According to r2SCAN+rVV10, MgGeIn2O5 [P3m1, no. 156] has a crystal density of 5.994 g/cm³, a mean nearest-neighbour (NN) spacing of 2.167 angstrom, a cell length a of 3.266 angstrom, a c of 12.19 angstrom and a mean Mg-site bond distance (CN = 6) of 2.190 angstrom. According to DFT (r2SCAN), strontium magnesium silicide (SrMgSi4) [P6/mmm, no. 191] has a crystal density of 3.175 g/cm³, a cell length a of 4.494 angstrom and a c of 6.707 angstrom. At the DFT (PBEsol) level, Cr4N [Pm-3m] shows a crystal density of 7.093 g/cm³, a mean nearest-neighbour (NN) spacing of 2.021 angstrom, a cell length a of 3.732 angstrom and a mean distance between the Cr site and its first-shell neighbors of 2.381 angstrom. At the DFT (r2SCAN) level, Sn3Hf3C4Ge2 [Pmm2, no. 25] shows a crystal density of 7.731 g/cm³, a mean nearest-neighbour (NN) spacing of 2.276 angstrom, a cell length a of 3.658 angstrom, a b lattice parameter of 3.806 angstrom, a c of 16.74 angstrom and a mean distance between the Hf site and its first-shell neighbors of 2.179 angstrom.